* Al<sub>6</sub>CoNi<sub>2</sub>Ru<sub>3</sub> (No. 38), neutral Ru vacancy (V<sub>Ru</sub>) (next to 8 Al, 1 Ni and 5 Ru), 24-atom cell, from the pure elements: DFT (PBEsol) formation energy E<sub>f</sub> 1.41 eV
* Cu<sub>3</sub>Pd<sub>7</sub> (No. 12), neutral Pd vacancy (V<sub>Pd</sub>) (site 1 of 4), 30-atom cell, Pd-rich: r2SCAN+D3(BJ) formation energy E<sub>f</sub> 1.45 eV
* Hf2RuRh (Fm-3m), neutral Ru vacancy, 32-atom cell, from the pure elements: DFT (r2SCAN) formation energy E<sub>f</sub> 1.95 eV
* Ru3Ge7 (Im-3m), neutral Ge vacancy (4-fold site), 40-atom cell, Ge-rich: DFT (r2SCAN) formation energy E<sub>f</sub> 1.93 eV
* ordered SnS<sub>1.2</sub>Se<sub>0.8</sub> (No. 156), neutral S antisite on the Se site (S<sub>Se</sub>) (site 2 of 4), 45-atom cell, from the pure elements: MACE-MPA-0+D3(BJ) (machine-learned potential) formation energy E<sub>f</sub> -0.23 eV
* CP<sub>3</sub>Se<sub>3</sub>Y<sub>8</sub> (No. 166), neutral C self-interstitial (C<sub>i</sub>), 30-atom cell, from the pure elements: DFT-LDA (remark: doubtful: it includes the strain energy of another functional's geometry) formation energy E<sub>f</sub> -0.60 eV
* GeHf<sub>2</sub>Mn<sub>3</sub> (No. 166), neutral Hf vacancy (V<sub>Hf</sub>), 24-atom cell, from the pure elements: DFT (PBEsol) formation energy E<sub>f</sub> 3.57 eV
* KRbSe<sub>5</sub> (No. 8), neutral H in an interstitial position (H<sub>i</sub>), 28-atom cell, from the pure elements: DFT (r2SCAN) formation energy E<sub>f</sub> 0.65 eV
* Cs3ClBr2 (P-3m1), neutral Cs vacancy (next to 3 Br and 3 Cl), 24-atom cell, from the pure elements: hybrid DFT (HSE06) (remark: doubtful: it includes the strain energy of another functional's geometry) formation energy E<sub>f</sub> 5.58 eV
* Pt12AgZn3 (P4/mmm), neutral Zn-on-Pt antisite (site 2 of 5), 32-atom cell, from the pure elements: DFT (PBEsol) formation energy E<sub>f</sub> -0.59 eV
* HfGeSi2O8 (Immm), neutral O vacancy (next to 2 Si), 36-atom cell, from the pure elements: TM (remark: doubtful: it includes the strain energy of another functional's geometry) formation energy E<sub>f</sub> 6.18 eV
* ordered Mg<sub>0.25</sub>Cd<sub>0.25</sub>Zn<sub>0.5</sub>Se (No. 156), neutral Zn self-interstitial (Zn<sub>i</sub>), 32-atom cell, from the pure elements: DFT (PBEsol) formation energy E<sub>f</sub> 1.90 eV
* YTiPt6 (P4/mmm), neutral Pt vacancy (next to 8 Pt, 2 Ti and 2 Y), 32-atom cell, from the pure elements: DFT (r2SCAN) formation energy E<sub>f</sub> 2.02 eV
* V11Ir (C2/m), neutral V vacancy (site 2 of 5), 24-atom cell, V-rich: SOGGA (remark: doubtful: it includes the strain energy of another functional's geometry) formation energy E<sub>f</sub> 3.39 eV
* BaLa<sub>2</sub>Se<sub>3</sub> (No. 164), neutral La antisite on the Ba site (La<sub>Ba</sub>), 24-atom cell, from the pure elements: DFT (r2SCAN) formation energy E<sub>f</sub> 0.49 eV
* ordered MgPbS<sub>1.5</sub>Se<sub>0.5</sub> (No. 6), neutral Se antisite on the S site (Se<sub>S</sub>) (site 3 of 3), 32-atom cell, from the pure elements: hybrid DFT (HSE06) (remark: doubtful: it includes the strain energy of another functional's geometry) formation energy E<sub>f</sub> 0.14 eV
* TiTaNbIr (F-43m), neutral Nb-on-Ta antisite, 32-atom cell, from the pure elements: hybrid DFT (HSE06) (remark: doubtful: it includes the strain energy of another functional's geometry) formation energy E<sub>f</sub> 0.13 eV
* Mg10LaPd2 (P-1), neutral Mg-on-Pd antisite, 26-atom cell, from the pure elements: PET-OMAD-S (machine-learned potential) formation energy E<sub>f</sub> 1.36 eV
* As<sub>3</sub>Be<sub>4</sub>K (No. 123), neutral K vacancy (V<sub>K</sub>), 32-atom cell, from the pure elements: revTPSS (remark: doubtful: it includes the strain energy of another functional's geometry) formation energy E<sub>f</sub> 1.94 eV
* Ga<sub>2</sub>LaMgNi<sub>2</sub> (No. 164), neutral Mg vacancy (V<sub>Mg</sub>), 24-atom cell, from the pure elements: DFT (r2SCAN) formation energy E<sub>f</sub> 1.95 eV
* Cu<sub>7</sub>LaO<sub>12</sub> (No. 204), neutral O self-interstitial (O<sub>i</sub>), 40-atom cell, from the pure elements: DFT (PBEsol) formation energy E<sub>f</sub> 2.31 eV
* MgAuF5 (P-1), neutral F vacancy (site 1 of 3), 28-atom cell, from the pure elements: DFT (r2SCAN) (remark: doubtful: it includes the strain energy of another functional's geometry) formation energy E<sub>f</sub> 3.35 eV
* CsNa<sub>2</sub>P (No. 59), neutral Na self-interstitial (Na<sub>i</sub>), 32-atom cell, from the pure elements: DFT (PBEsol) formation energy E<sub>f</sub> 1.19 eV
* Fe<sub>6</sub>P<sub>4</sub>Zr (No. 187), neutral P antisite on the Fe site (P<sub>Fe</sub>) (11-fold site), 33-atom cell, from the pure elements: MACE-MPA-0 (machine-learned potential) formation energy E<sub>f</sub> 1.94 eV